{"compound": "Al4Ba", "space_group": "I4/mmm, tetragonal", "method": "DFT-r2SCAN", "temperature coefficient of resistivity at room temperature [% per K]": 0.37, "77 K resistivity [micro-ohm cm]": 3.8, "8 nm wire resistivity at room temperature along the best of three axes [micro-ohm cm]": 44, "current-weighted MFP at room temperature [nm]": 11, "Drude relaxation time at room temperature [fs]": 13, "carrier thermal conductivity at room temperature according to the Wiedemann–Franz law [W/(m·K)]": 30}
{"compound": "Bi2Sr2O2Te3", "space_group": "C2/m, monoclinic", "system": "n-type carriers", "method": "r²SCAN+SOC", "remark": "The undoped crystal's own electrons and holes change the coefficient by 10 μV/K or more up to 10¹⁸ per cm³ at 600 K and up to 10¹⁹ at 900 K, and the second set's often at heavier doping and lower temperature too. Those values, of which some even have their sign reversed, hang on the gap, and on giving electrons and holes the same relaxation time. r2SCAN usually makes a gap too narrow. HSE06 gives these bands a gap of 0.84 eV", "maximum PF/τ at room temperature [×10¹⁰ W/(m K² s)]": 27, "maximum PF/τ at 600 K [×10¹⁰ W/(m K² s)]": 54, "maximum PF/τ at 900 K [×10¹⁰ W/(m K² s)]": 66}
{"compound": "antifluorite dirubidium selenide", "space_group": "Fm-3m, cubic", "method": "r²SCAN+rVV10", "Rb RMS displacement per axis at 0 K [Å]": 0.057, "Se RMS displacement per axis at 0 K [Å]": 0.053}
{"compound": "NiVF6", "space_group": "P-1", "method": "r²SCAN+U", "largest phonon frequency in the Brillouin zone [1/cm]": 729, "maximum ω_LO(Γ) [1/cm]": 729, "average phonon frequency ⟨ω⟩ [1/cm]": 309, "T_D derived from the average phonon frequency [K]": 593, "largest gap in the vibrational density of states (VDOS) [1/cm]": 31, "zero-point vibrational energy (ZPVE) [meV per atom]": 57.5}
{"compound": "AlAgTeSe", "space_group": "I2_12_12_1, orthorhombic", "system": "hole transport", "method": "r²SCAN+SOC", "maximum PF/τ at room temperature [×10¹⁰ W/(m K² s)]": 15, "maximum PF/τ at 600 K [×10¹⁰ W/(m K² s)]": 30, "maximum PF/τ at 900 K [×10¹⁰ W/(m K² s)]": 39}
{"compound": "calcium copper selenite (CaCu(SeO3)2)", "space_group": "C2/c, monoclinic", "system": "at 600 K", "method": "DFT-r2SCAN", "cubic anharmonic force as a percentage of the harmonic force at classical thermal displacements": 23, "Γ_4ph as a percentage of Γ_total for heat-carrying phonons": 16, "coherence contribution to lattice thermal conductivity in percent": 26}
{"compound": "Ce3MgAlS7", "space_group": "P63", "system": "at 600 K", "method": "DFT-r2SCAN", "single-grain lattice thermal conductivity κ_l (a axis, 100 nm grain) [W/(m·K)]": 0.76, "κ_L ∥ b (within one 100 nm grain) [W/(m·K)]": 0.76, "κ_L along c in a single 100 nm grain [W/(m·K)]": 1.2}
{"compound": "vanadium tribromide (VBr3)", "space_group": "P-1, triclinic", "method": "r²SCAN+U+rVV10", "shortest V–Br bond length [Å]": 2.49}
{"compound": "BaCaV2O7", "space_group": "Pnma", "method": "DFT-r2SCAN", "Ba RMS displacement per axis at 0 K [Å]": 0.042, "Ca RMS displacement per axis at 0 K [Å]": 0.051, "V RMS displacement per axis at 0 K [Å]": 0.042, "O RMS displacement per axis at 0 K [Å]": 0.067}
{"compound": "FeAsTe", "space_group": "P2_1/c, monoclinic", "method": "DFT-r2SCAN", "temperature coefficient of the band gap at room temperature [meV/K]": -0.34, "energy gap shift due to zero-point motion [meV]": -70, "vibrational correction to the energy gap at room temperature including zero-point motion [meV]": -134, "change in band gap from 0 to 300 K [meV]": -64, "orientationally averaged clamped-ion permittivity": 21.30}
{"compound": "BiBa3O", "space_group": "Pm-3m, cubic", "method": "r²SCAN+rVV10", "Ba RMS displacement per axis at 298 K [Å]": 0.119, "Bi RMS displacement per axis at 298 K [Å]": 0.110, "O RMS displacement per axis at 298 K [Å]": 0.108}
{"compound": "SrCa3Se4", "space_group": "P4/mmm", "system": "at 600 K", "method": "r²SCAN+rVV10", "heat-carrier mean free path (median) [nm]": 15, "κ-weighted median phonon speed [km/s]": 2.4, "median heat-carrier lifetime [ps]": 6.3}
{"compound": "gadolinium trihydroxide (Gd(OH)3)", "space_group": "P6_3/m, hexagonal", "method": "DFT-r2SCAN", "shortest O–H bond length [Å]": 0.96, "shortest Gd–O bond length [Å]": 2.45}
{"compound": "PtP2O7", "space_group": "P21/c", "system": "holes", "method": "r²SCAN+SOC", "thermopower at 900 K for a doping level of 1e+18 cm⁻³ [μV K⁻¹]": 753, "thermopower at 900 K for a doping level of 1e+19 cm⁻³ [μV K⁻¹]": 554, "thermopower at 900 K for a doping level of 1e+20 cm⁻³ [μV K⁻¹]": 356, "thermopower at 900 K for a doping level of 1e+21 cm⁻³ [μV K⁻¹]": 157}
{"compound": "InBiLa2O7", "space_group": "Imma, orthorhombic", "system": "at 600 K", "method": "DFT-r2SCAN", "50% quantile of the κ_L-weighted phonon frequency distribution [1/cm]": 48, "90% quantile of the κ_L-weighted phonon frequency distribution [1/cm]": 131}
{"compound": "HfTe4", "space_group": "P4/mcc", "method": "DFT-r2SCAN", "high-energy cut-off of the phonon spectrum [meV]": 21}